Computed values

[HSE06 hybrid DFT] Cu2Al2SbPCl2 (C2), +0.8% biaxial strain in the (100) plane: calculated min. direct gap = 2.330 eV
[r2SCAN meta-GGA] CaMg₂Bi₂ (P3̄m1), +0.5% biaxial strain in the (0001) plane: calculated min. direct gap = 1.063 eV
[PBEsol+D3(BJ)-ATM] ZnSe (P4/nmm), +1.5% biaxial strain in the (001) plane: calculated min. direct gap = 1.168 eV; vs experiment: unstrained ZnSe (F-43m): band gap 2.7 eV (bulk)
[HSE06+D3(BJ)] ordered WSe₁.₂₅S₀.₇₅ (Cm), -3.6% biaxial strain in the (100) plane: calculated min. direct gap = 1.625 eV